Relaxed structures from a DFT study of the reaction O-WCl4* + BEt3 → O-WEtCl3* + BEt2Cl (ligand swap with a co-reactant; following O-H* + WCl5 → O-WCl4* + HCl; the grafted W is bonded to one O and one OH of the surface) on α-cristobalite SiO2(101) with 4.9 single silanols per nm²

They can include metastable forms and reference structures, such as a clean host or a free molecule. Learned potentials proposed many of the starting structures, and made any amorphous part.

A slab (C2Cl3H20O64Si32W, net moment 1 μB), relaxed in r2SCAN+rVV10 with the first 40 atoms held:
122
Lattice="12.8567 0 0 -2.0524 12.6918 0 0 0 27.5" pbc="T T F"
H 7.08 2.814 6
H 3.353 5.987 6
H -0.375 9.16 6
H 8.755 12.333 6
H 1.73 0.184 6.474
H 10.859 3.357 6.474
H 7.132 6.53 6.474
H 3.405 9.703 6.474
O 5.86 1.102 7.332
O 2.133 4.275 7.332
O 11.262 7.448 7.332
O 7.535 10.621 7.332
Si 6.589 2.542 7.355
Si 2.862 5.715 7.355
Si -0.866 8.888 7.355
Si 8.264 12.061 7.355
Si 2.254 0.295 7.843
O 9.267 0.518 7.773
Si 11.383 3.467 7.843
O 5.539 3.691 7.773
Si 7.656 6.64 7.843
O 1.812 6.864 7.773
Si 3.929 9.813 7.843
O 10.941 10.037 7.773
O 0 2.816 7.898
O 9.129 5.989 7.898
O 5.402 9.162 7.898
O 1.675 12.335 7.898
Si 5.232 0.017 8.345
O 2.383 1.84 8.29
Si 1.505 3.19 8.345
O 11.512 5.013 8.29
Si 10.634 6.363 8.345
O 7.785 8.186 8.29
Si 6.907 9.536 8.345
O 4.058 11.358 8.29
O 7.806 2.577 8.414
O 4.078 5.75 8.414
O 0.351 8.923 8.414
O 9.481 12.096 8.414
Si 1.652 8.063 8.848
Si 9.106 1.718 8.858
O 10.407 2.675 8.863
Si 5.378 4.893 8.856
O 6.68 5.848 8.862
O 2.948 9.026 8.862
Si 10.782 11.238 8.854
O -0.775 12.195 8.863
O 5.214 0.658 9.831
O 1.495 3.855 9.809
O 10.639 7.009 9.822
O 6.952 10.186 9.814
O 1.478 7.452 10.331
O 8.923 1.15 10.362
O 5.191 4.341 10.365
O 10.617 10.659 10.356
Si 0.8 3.654 11.244
O 5.408 8.582 11.21
Si 6.23 9.977 11.232
Si 4.545 0.505 11.289
O 0.024 2.231 11.259
O 9.153 5.385 11.257
Si 9.945 6.799 11.259
O 1.626 11.823 11.315
O 5.232 11.217 11.498
O 3.587 1.757 11.621
O -0.22 4.867 11.557
O 8.938 8.026 11.567
Si 9.361 1.377 11.909
Si 5.64 4.601 11.903
Si 1.918 7.725 11.867
Si 11.034 10.911 11.902
O 2.02 9.322 12.106
O 10.838 0.797 12.198
O 7.097 3.978 12.191
O 5.775 6.176 12.233
O 3.388 7.153 12.186
O -0.36 10.308 12.242
O -1.704 12.484 12.228
O 9.453 2.949 12.263
O 5.717 0.454 12.402
Si 12.39 1.177 12.399
O 1.97 3.724 12.352
Si 8.651 4.341 12.402
O 11.095 6.838 12.397
Si 4.937 7.546 12.375
O 7.364 9.99 12.388
Si 1.201 10.673 12.36
Si -0.431 5.977 12.724
Si 8.695 9.132 12.73
Si 4.984 12.269 12.706
O 8.303 0.574 12.842
Si 3.288 2.882 12.759
O 0.839 6.972 12.802
O 9.956 10.142 12.831
O 4.562 3.872 12.865
O 5.218 8.259 13.814
O -0.19 1.827 13.863
O 8.912 5.019 13.859
O 1.602 11.23 13.861
H 0.74 1.86 14.141
O -0.774 5.254 14.141
O 8.349 8.395 14.139
H 5.09 10.533 14.133
O 4.656 11.395 14.055
O 2.835 2.216 14.163
H 9.82 4.966 14.189
H 6.114 8.162 14.166
H 8.759 7.542 14.319
H -0.286 4.461 14.385
H 3.468 1.706 14.703
Cl 2.042 8.709 15.321
H -0.858 10.849 15.305
W 2.364 10.999 15.528
H -0.377 12.533 15.546
Cl 4.808 0.617 15.839
C -0.544 11.58 16.051
C 0.709 11.109 16.802
H -1.367 11.717 16.756
Cl 4.055 10.579 16.986
H 0.534 10.136 17.266
H 0.972 11.833 17.579

A slab (C2Cl3H20O64Si32W, net moment 1 μB), relaxed in r2SCAN+rVV10 with the first 40 atoms held:
122
Lattice="12.8567 0 0 -2.0524 12.6918 0 0 0 27.5" pbc="T T F"
H 7.08 2.814 6
H 3.353 5.987 6
H -0.375 9.16 6
H 8.755 12.333 6
H 1.73 0.184 6.474
H 10.859 3.357 6.474
H 7.132 6.53 6.474
H 3.405 9.703 6.474
O 5.86 1.102 7.332
O 2.133 4.275 7.332
O 11.262 7.448 7.332
O 7.535 10.621 7.332
Si 6.589 2.542 7.355
Si 2.862 5.715 7.355
Si -0.866 8.888 7.355
Si 8.264 12.061 7.355
Si 2.254 0.295 7.843
O 9.267 0.518 7.773
Si 11.383 3.467 7.843
O 5.539 3.691 7.773
Si 7.656 6.64 7.843
O 1.812 6.864 7.773
Si 3.929 9.813 7.843
O 10.941 10.037 7.773
O 0 2.816 7.898
O 9.129 5.989 7.898
O 5.402 9.162 7.898
O 1.675 12.335 7.898
Si 5.232 0.017 8.345
O 2.383 1.84 8.29
Si 1.505 3.19 8.345
O 11.512 5.013 8.29
Si 10.634 6.363 8.345
O 7.785 8.186 8.29
Si 6.907 9.536 8.345
O 4.058 11.358 8.29
O 7.806 2.577 8.414
O 4.078 5.75 8.414
O 0.351 8.923 8.414
O 9.481 12.096 8.414
Si 1.652 8.062 8.848
Si 9.106 1.718 8.858
O 10.407 2.675 8.863
Si 5.378 4.893 8.856
O 6.68 5.848 8.862
O 2.948 9.026 8.862
Si 10.782 11.238 8.854
O -0.775 12.195 8.863
O 5.215 0.661 9.829
O 1.492 3.856 9.808
O 10.639 7.009 9.823
O 6.951 10.187 9.814
O 1.479 7.451 10.331
O 8.924 1.15 10.363
O 5.189 4.34 10.365
O 10.618 10.658 10.356
Si 0.8 3.655 11.244
O 5.414 8.577 11.211
Si 6.232 9.974 11.234
Si 4.546 0.504 11.287
O 0.027 2.231 11.261
O 9.156 5.383 11.258
Si 9.946 6.798 11.259
O 1.628 11.821 11.307
O 5.231 11.211 11.502
O 3.585 1.754 11.622
O -0.22 4.867 11.56
O 8.937 8.023 11.567
Si 9.363 1.376 11.91
Si 5.64 4.596 11.903
Si 1.92 7.726 11.866
Si 11.036 10.91 11.902
O 2.023 9.322 12.104
O 10.839 0.796 12.198
O 7.098 3.975 12.187
O 5.775 6.171 12.235
O 3.39 7.153 12.186
O -0.356 10.309 12.24
O -1.703 12.483 12.229
O 9.454 2.947 12.267
O 1.973 3.728 12.349
O 5.717 0.452 12.4
Si 12.392 1.177 12.4
Si 8.651 4.339 12.401
O 11.096 6.839 12.398
Si 4.94 7.543 12.376
O 7.368 9.99 12.388
Si 1.204 10.673 12.355
Si -0.43 5.979 12.726
Si 8.697 9.13 12.73
Si 4.984 12.268 12.706
O 8.304 0.572 12.842
Si 3.286 2.88 12.759
O 0.841 6.974 12.802
O 9.959 10.138 12.832
O 4.565 3.865 12.866
O 5.222 8.256 13.815
O -0.186 1.824 13.865
O 8.908 5.019 13.859
O 1.612 11.236 13.853
H 0.745 1.864 14.138
O -0.77 5.259 14.144
O 8.351 8.392 14.139
H 5.093 10.539 14.14
O 4.653 11.397 14.058
O 2.823 2.216 14.16
H 9.814 4.965 14.193
H 6.12 8.159 14.164
H 8.755 7.535 14.315
H -0.28 4.469 14.392
H 3.45 1.701 14.702
Cl 2.068 8.714 15.317
H -0.749 10.366 15.324
H -0.609 12.129 15.378
W 2.373 11.008 15.521
Cl 4.803 0.629 15.826
C -0.598 11.221 15.985
H -1.446 11.27 16.672
C 0.707 11.089 16.783
Cl 4.052 10.607 16.998
H 0.69 10.172 17.378
H 0.832 11.945 17.452

A slab (C2Cl3H20O64Si32W, net moment 1 μB), relaxed in r2SCAN+rVV10 with the first 40 atoms held:
122
Lattice="12.8567 0 0 -2.0524 12.6918 0 0 0 27.5" pbc="T T F"
H 7.08 2.814 6
H 3.353 5.987 6
H -0.375 9.16 6
H 8.755 12.333 6
H 1.73 0.184 6.474
H 10.859 3.357 6.474
H 7.132 6.53 6.474
H 3.405 9.703 6.474
O 5.86 1.102 7.332
O 2.133 4.275 7.332
O 11.262 7.448 7.332
O 7.535 10.621 7.332
Si 6.589 2.542 7.355
Si 2.862 5.715 7.355
Si -0.866 8.888 7.355
Si 8.264 12.061 7.355
Si 2.254 0.294 7.843
O 9.266 0.518 7.774
Si 11.383 3.467 7.843
O 5.539 3.691 7.774
Si 7.656 6.64 7.843
O 1.812 6.864 7.774
Si 3.929 9.813 7.843
O 10.942 10.037 7.774
O 0 2.816 7.898
O 9.129 5.989 7.898
O 5.402 9.162 7.898
O 1.675 12.335 7.898
Si 5.232 0.017 8.345
O 2.383 1.84 8.29
Si 1.505 3.19 8.345
O 11.512 5.013 8.29
Si 10.634 6.363 8.345
O 7.785 8.186 8.29
Si 6.907 9.536 8.345
O 4.058 11.358 8.29
O 7.806 2.577 8.414
O 4.078 5.75 8.414
O 0.351 8.923 8.414
O 9.48 12.096 8.414
Si 1.648 8.061 8.843
Si 9.107 1.719 8.856
O 10.407 2.675 8.863
Si 5.376 4.893 8.857
O 6.68 5.846 8.864
O 2.949 9.021 8.866
Si 10.784 11.239 8.852
O -0.773 12.197 8.862
O 5.231 0.653 9.834
O 1.516 3.868 9.801
O 10.623 7.007 9.826
O 6.953 10.165 9.828
O 1.427 7.439 10.314
O 8.932 1.142 10.357
O 5.175 4.333 10.36
O 10.643 10.666 10.358
O 0.073 2.206 11.22
Si 0.833 3.636 11.235
Si 4.589 0.469 11.299
O 9.183 5.38 11.296
Si 9.968 6.798 11.286
O 5.477 8.528 11.251
Si 6.279 9.933 11.27
O 1.713 11.761 11.323
O -0.202 4.826 11.567
O 8.969 8.022 11.629
O 5.266 11.163 11.554
O 3.6 1.69 11.65
Si 1.924 7.656 11.834
Si 9.408 1.369 11.892
Si 5.659 4.557 11.893
Si 11.089 10.918 11.895
O 7.118 3.916 12.119
O 3.395 7.038 12.05
O 2.065 9.245 12.115
O 10.887 0.78 12.153
O -0.305 10.293 12.219
O -1.632 12.489 12.231
O 9.496 2.936 12.253
O 2.008 3.695 12.337
O 5.792 6.124 12.263
Si 1.262 10.608 12.347
O 5.765 0.432 12.408
Si 12.435 1.169 12.371
Si 8.656 4.309 12.402
O 11.148 6.826 12.39
Si 4.919 7.478 12.355
O 7.412 9.954 12.423
Si -0.409 5.934 12.737
Si 5.041 12.264 12.718
O 8.365 0.559 12.837
Si 3.31 2.841 12.763
O 0.878 6.916 12.813
Si 8.774 9.143 12.792
O 10.014 10.179 12.836
O 4.6 3.81 12.865
O -0.169 1.852 13.827
O 5.106 8.192 13.802
O 8.801 4.937 13.888
O 1.681 11.133 13.867
H 0.754 1.872 14.126
O -0.739 5.206 14.15
O 4.719 11.461 14.117
O 2.836 2.201 14.173
H 9.693 5.089 14.224
H -0.394 4.32 14.298
O 8.685 8.5 14.268
H 5.336 10.754 14.349
H 8.027 7.819 14.431
H 4.363 8.143 14.424
H 3.445 1.671 14.715
Cl 2.337 8.596 15.29
H -0.488 9.724 15.325
H -0.726 11.477 15.278
W 2.462 10.943 15.519
Cl 4.735 0.548 15.913
C -0.528 10.628 15.935
H -1.374 10.531 16.619
C 0.765 10.831 16.737
Cl 4.145 10.588 17.017
H 0.705 11.739 17.342
H 0.925 9.977 17.404

A slab (C2Cl3H20O64Si32W, net moment 1 μB), relaxed in r2SCAN+rVV10 with the first 40 atoms held:
122
Lattice="12.8567 0 0 -2.0524 12.6918 0 0 0 27.5" pbc="T T F"
H 7.08 2.814 6
H 3.353 5.987 6
H -0.375 9.16 6
H 8.755 12.333 6
H 1.73 0.184 6.474
H 10.859 3.357 6.474
H 7.132 6.53 6.474
H 3.405 9.703 6.474
O 5.86 1.102 7.332
O 2.133 4.275 7.332
O 11.262 7.448 7.332
O 7.535 10.621 7.332
Si 6.589 2.542 7.355
Si 2.862 5.715 7.355
Si -0.866 8.888 7.355
Si 8.264 12.061 7.355
Si 2.254 0.294 7.843
O 9.266 0.518 7.774
Si 11.383 3.467 7.843
O 5.539 3.691 7.774
Si 7.656 6.64 7.843
O 1.812 6.864 7.774
Si 3.929 9.813 7.843
O 10.942 10.037 7.774
O 0 2.816 7.898
O 9.129 5.989 7.898
O 5.402 9.162 7.898
O 1.675 12.335 7.898
Si 5.232 0.017 8.345
O 2.383 1.84 8.29
Si 1.505 3.19 8.345
O 11.512 5.013 8.29
Si 10.634 6.363 8.345
O 7.785 8.186 8.29
Si 6.907 9.536 8.345
O 4.058 11.358 8.29
O 7.806 2.577 8.414
O 4.078 5.75 8.414
O 0.351 8.923 8.414
O 9.48 12.096 8.414
Si 1.649 8.063 8.849
Si 10.774 11.24 8.842
Si 9.106 1.719 8.851
O 10.408 2.674 8.863
Si 5.379 4.893 8.852
O 6.68 5.849 8.863
O 2.949 9.024 8.867
O -0.77 12.184 8.868
O 5.249 0.621 9.848
O 1.548 3.826 9.825
O 10.657 7.011 9.823
O 6.947 10.17 9.825
O 8.921 1.132 10.342
O 5.197 4.319 10.349
O 1.452 7.477 10.342
O 10.524 10.672 10.33
O 0.17 2.115 11.247
Si 4.661 0.408 11.333
Si 0.924 3.547 11.283
O 9.29 5.326 11.276
Si 10.043 6.756 11.293
O 5.501 8.528 11.272
Si 6.322 9.923 11.286
O 1.819 11.677 11.363
O -0.12 4.726 11.641
O 5.319 11.141 11.629
O 3.649 1.603 11.703
O 9.019 7.942 11.67
Si 11.084 10.835 11.832
Si 9.473 1.337 11.852
Si 5.743 4.524 11.862
Si 1.988 7.622 11.861
O -0.304 10.15 11.9
O 10.942 0.69 12.02
O 7.208 3.877 12.04
O 3.468 7.022 12.028
O 9.61 2.899 12.223
O 5.87 6.087 12.245
O 2.089 9.193 12.275
Si 1.201 10.525 12.288
O -1.581 12.38 12.265
O 5.844 0.413 12.435
Si 12.475 1.064 12.355
O 2.098 3.588 12.39
Si 8.742 4.256 12.368
O 11.245 6.777 12.377
Si 4.998 7.437 12.364
O 7.493 9.922 12.394
O 8.441 0.583 12.841
Si 3.432 2.778 12.809
O 4.713 3.76 12.845
Si -0.332 5.873 12.764
O 0.971 6.837 12.839
Si 8.814 9.083 12.809
O 10.099 10.069 12.845
Si 5.134 12.259 12.78
O -0.227 1.748 13.82
O 1.204 11.089 13.843
O 8.844 4.863 13.864
O 5.236 8.001 13.865
H 4.9 8.871 14.115
H 9.723 5.039 14.22
O -0.685 5.201 14.201
O 4.962 11.431 14.161
O 3.116 2.174 14.274
O 8.678 8.469 14.294
H 0.475 1.414 14.393
H -0.324 4.326 14.381
H 7.863 7.999 14.5
H 0.206 8.457 14.825
H -1.175 9.586 14.834
H 3.814 1.862 14.856
H 4.682 11.853 14.977
C -0.552 8.935 15.45
W 1.237 11.093 15.651
H -1.209 8.138 15.811
Cl 2.939 9.55 15.919
Cl -0.573 12.506 16
Cl 2.597 12.677 16.606
C 0.06 9.668 16.657
H 0.658 8.986 17.26
H -0.719 10.125 17.265
